Calculations on ordered Sc$_{0.5}$In$_{0.5}$N (P4/mmm) with DFT (PBEsol) yield a mean electron mass of 0.09 electron masses.
Calculations on GeSi$_2$O$_6$ (C222) (under 3 GPa) with DFT (PBE) yield a mean electron mass of 0.55 electron masses.
Calculations on Ga3AlN4 (Cm) (-1.5% uniaxial strain along [001]) with DFT (PBEsol) yield a mean electron mass of 0.21 electron masses.
With DFT (PBEsol), we obtain for YAl$_3$N$_4$ (C2/m) (constrained to the YSc$_3$N$_4$ lattice) a mean electron mass of 0.16 electron masses.
With rSCAN, we obtain for Ag2AlInTe4 (I-4) a mean electron mass of 0.10 electron masses.
With MS2, we obtain for a 2D sheet of ZrPtS$_2$Se$_2$ (uniaxially strained by +4.5% along a shortest lattice vector, transverse dimensions unchanged) a mean electron mass of 0.43 electron masses.
With r2SCAN meta-GGA, we obtain for SnSi$_2$ (Imm2) (sheared by +1.12% between the [010] and [001] axes) (remark: doubtful: the k-points may have missed a band edge, or a crossing of bands) a mean electron mass of 0.24 electron masses.
With r2SCAN meta-GGA, we obtain for ordered W$_{0.5}$Mo$_{0.5}$O$_3$ (P2$_1$) (-2% (001) biaxial strain) (remark: doubtful) a mean electron mass of 0.45 electron masses.
With GFN1-xTB (tight binding), we obtain for ordered Zr$_{0.25}$Ti$_{0.75}$O$_2$ (P$\bar{4}$m2) (under 16 GPa) (remark: doubtful) a mean electron mass of 1.09 electron masses.
Calculations on SnGeSi$_2$O$_8$ (P3) with GLLB-SC yield a mean electron mass of 0.74 electron masses.
Calculations on Li$_2$ZnTiO$_4$ (P$\bar{6}$m2) with r2SCAN meta-GGA (remark: doubtful) yield a mean electron mass of 0.93 electron masses.
With GFN1-xTB (tight binding), we obtain for ordered Ge$_{0.5}$Si$_{2.5}$N$_4$ (I$\bar{4}$) (+2% (110) biaxial strain) a mean electron mass of 0.84 electron masses.